When the (110) facet of potassium nickel oxide K2NiO2 (space group No. 139) (8.3 Å thick film) is calculated with LDA+U, the magnetic moment is 0.4 μB/atom.
When the (10-10) facet of intermetallic CoPt2 (space group No. 189) (6.3 Å thick film) is calculated with HISS, the magnetic moment is 1.1 μB/atom.
When the (001) facet of manganese germanide Mn2Ge (space group No. 139) (12.3 Å thick film) is calculated with LDA, the magnetic moment is 2.1 μB/atom.
When MnSi2 (space group I4/mmm) is calculated with LDA, the magnetic moment is 0.3 μB/atom.
When CuAgB2F10 (space group P4) is calculated with r²SCAN (remark: doubtful), the magnetic moment is 0.1 μB/atom.
We ran WC on the (100) facet of barium iron rhodium arsenide BaFeRhAs2 (space group No. 119) (6.0 Å thick film) and found that its magnetic moment is 0.4 μB/atom.
We ran HSE on the (100) facet of intermetallic WFe2Ni (space group No. 119) (7.2 Å thick film) and found that its magnetic moment is 1.2 μB/atom.
We ran PBEsol+SOC on MnBaP2Se8 (space group No. 147) and found that its magnetic moment is 0.2 μB/atom.